[ωB97X-D3(BJ)] CpNi(allyl) + SiCl4 → CpNiCl + SiCl3CH2CHCH2 exchange in the gas phase: Ni-Cl distance (new bond in the first product) = 2.10 Å, Ni-Cl Mayer bond order (new bond in the first product) = 1.02, Hirshfeld charge on the Ni in the first product = 0.26 e, Si-C distance (new bond in the second product) = 1.85 Å, Si-C Mayer bond order (new bond in the second product) = 1.10, Hirshfeld charge on the Si in the second product = 0.36 e